{"formula": "LaPt₅/Ge(001) Schottky junction", "xc": "DFT (r2SCAN)", "interface energy [J/m²]": 0.07}